Simulation summary

* beta-silicon carbide, phosphorus-boron pair (PSi–BC), 3C polytype, charge +1, spin 1/2, about Cs symmetry, nucleus: Si with 3 C at 1.89 Å and 1 B at 1.95 Å, 1.95 Å from the atom with the most spin: DD-PBE0 on HSE06 geometries (remark: probably depends on the cell's size; the isotropic part lacks core polarization) isotropic HFCC of ²⁹Si 17.4 MHz, ²⁹Si anisotropic hyperfine parameter b (with A∥ = a + 2b) 0.51 MHz
* beta-silicon nitride (#176), substitutional technetium on the silicon site (TcSi), charge -2, spin 1/2, about C1 symmetry, nucleus: Si with 4 N at 1.65 to 1.76 Å, 3.03 Å from the atom with the most spin: HSE06 (remark: the isotropic part lacks core polarization) isotropic HFCC of ²⁹Si -34.3 MHz, ²⁹Si anisotropic hyperfine parameter b (with A∥ = a + 2b) -1.33 MHz
* zinc-blende SiGe (F-43m), Zn on Si's site, an ordered alloy, charge -1, spin 1/2, about Cs symmetry, nucleus: Si with 4 Ge at 2.40 to 2.41 Å, 6.05 Å from the atom with the most spin, mean of 2 alike: DD-PBE0 on HSE06 geometries (remark: probably depends on the cell's size; the isotropic part lacks core polarization) isotropic HFCC of ²⁹Si -8.04 MHz, ²⁹Si anisotropic hyperfine parameter b (with A∥ = a + 2b) -3.88 MHz
* diamond cubic Si (Fd-3m), Ga on Si's site next to S on Si's site, charge 0, spin 1/2, about C3v symmetry, nucleus: Si with 3 Si at 2.35 Å and 1 S at 2.39 Å, with the most spin, mean of 3 alike: DD-PBE0 on HSE06 geometries (remark: probably depends on the cell's size; the isotropic part lacks core polarization) isotropic HFCC of ²⁹Si -27.2 MHz, ²⁹Si anisotropic hyperfine parameter b (with A∥ = a + 2b) -10.6 MHz
* zircon-type hafnium orthosilicate, titanium-phosphorus pair (TiHf–PSi), charge -3, spin 1, about C1 symmetry, nucleus: Si with 4 O at 1.65 to 1.74 Å and 1 P at 2.33 Å, 3.53 Å from the atom with the most spin: HSE06 (remark: the isotropic part lacks core polarization) isotropic HFCC of ²⁹Si -5.53 MHz, ²⁹Si anisotropic hyperfine parameter b (with A∥ = a + 2b) -0.36 MHz